We ran r2SCAN+rVV10 on the (11-2) surface of Ag2CdSnSe3S in Cm (ending in Ag over S, from the bulk band edges) and found that its EA is 5.36 eV.

When the (001) surface of Na₂YMoO₄(PO₄) in Ibca, No. 73 (2 O termination above Mo, from the bulk band edges) is calculated with DFT-HSE06, the EA is 2.93 eV.